Within HSE, Al4CN2Se (I-42m) is found to have a c33 of 202.0 GPa, a c44 of 129.7 GPa, a Poisson's ratio (Voigt–Reuss–Hill average) of 0.243, a speed of sound (longitudinal, polycrystalline) of 8.763 km s⁻¹, a v_t (polycrystal) of 5.105 km s⁻¹ and a θ_D from the mean sound velocity of 715.5 K. Cs4RbAuO2Te (P4/mmm) (on the lattice of Cs4RbAuO2Se) was studied in GGA-PBEsol, where its c33 equals 56.99 GPa, its c44 equals 6.10 GPa, its Poisson's ratio (Voigt–Reuss–Hill average) equals 0.333, its speed of sound (longitudinal, polycrystalline) equals 2.696 km s⁻¹, its v_t (polycrystal) equals 1.351 km s⁻¹ and its θ_D from the mean sound velocity equals 137.4 K. NbRu (P4/nmm, tetragonal) was studied in GGA-PBEsol, where its c33 equals 315.9 GPa, its c44 equals 71.33 GPa, its Poisson's ratio (Voigt–Reuss–Hill average) equals 0.351, its speed of sound (longitudinal, polycrystalline) equals 5.681 km s⁻¹, its v_t (polycrystal) equals 2.723 km s⁻¹ and its θ_D from the mean sound velocity equals 364.4 K. Within GGA-PBEsol, Nb2CuCS2 (P3m1, trigonal) is found to have a c33 of 316.8 GPa, a c44 of 71.17 GPa, a Poisson's ratio (Voigt–Reuss–Hill average) of 0.301, a speed of sound (longitudinal, polycrystalline) of 6.669 km s⁻¹, a v_t (polycrystal) of 3.556 km s⁻¹ and a θ_D from the mean sound velocity of 487.7 K. Within GGA-PBEsol, Ta4Ag (I4/m, tetragonal) is found to have a c33 of 250.4 GPa, a c44 of 77.33 GPa, a Poisson's ratio (Voigt–Reuss–Hill average) of 0.357, a speed of sound (longitudinal, polycrystalline) of 4.137 km s⁻¹, a v_t (polycrystal) of 1.949 km s⁻¹ and a θ_D from the mean sound velocity of 250.9 K. Sr5Bi2OS (P4/mmm) was studied in HSE, where its c33 equals 83.26 GPa, its c44 equals 25.59 GPa, its Poisson's ratio (Voigt–Reuss–Hill average) equals 0.222, its speed of sound (longitudinal, polycrystalline) equals 3.883 km s⁻¹, its v_t (polycrystal) equals 2.322 km s⁻¹ and its θ_D from the mean sound velocity equals 242.1 K. Co5Mo3 (P4/mmm) was studied in r²SCAN (remark: not the ground state), where its c33 equals 247.4 GPa, its c44 equals 140.1 GPa, its maximum site-projected spin moment equals 1.673 μ_B and its Poisson's ratio (Voigt–Reuss–Hill average) equals 0.377. RhNiP (P4/nmm) was studied in GGA-PBEsol, where its c33 equals 461.6 GPa, its c44 equals 92.47 GPa, its Poisson's ratio (Voigt–Reuss–Hill average) equals 0.336, its speed of sound (longitudinal, polycrystalline) equals 6.411 km s⁻¹, its v_t (polycrystal) equals 3.184 km s⁻¹ and its θ_D from the mean sound velocity equals 468.8 K. Ti3NbRu2 (P4/mmm, tetragonal) was studied in HSE, where its c33 equals 273.9 GPa, its c44 equals 95.89 GPa, its Poisson's ratio (Voigt–Reuss–Hill average) equals 0.295, its speed of sound (longitudinal, polycrystalline) equals 6.359 km s⁻¹, its v_t (polycrystal) equals 3.429 km s⁻¹ and its θ_D from the mean sound velocity equals 458.8 K. Zn2SeTe (R3m, rhombohedral) was studied in GGA-PBEsol, where its c33 equals 104.6 GPa, its c44 equals 22.42 GPa, its Poisson's ratio (Voigt–Reuss–Hill average) equals 0.302, its speed of sound (longitudinal, polycrystalline) equals 4.038 km s⁻¹, its v_t (polycrystal) equals 2.152 km s⁻¹ and its θ_D from the mean sound velocity equals 244.4 K. BaCaPBr (R-3m, rhombohedral) was studied in GGA-PBEsol, where its c33 equals 22.50 GPa, its c44 equals 22.55 GPa, its Poisson's ratio (Voigt–Reuss–Hill average) equals 0.303, its speed of sound (longitudinal, polycrystalline) equals 3.435 km s⁻¹, its v_t (polycrystal) equals 1.826 km s⁻¹ and its θ_D from the mean sound velocity equals 190.3 K. Within r²SCAN, SrCu (P6_3/mmc, hexagonal) is found to have a c33 of 38.58 GPa, a c44 of 6.83 GPa, a Poisson's ratio (Voigt–Reuss–Hill average) of 0.296, a speed of sound (longitudinal, polycrystalline) of 3.221 km s⁻¹, a v_t (polycrystal) of 1.734 km s⁻¹ and a θ_D from the mean sound velocity of 183.2 K.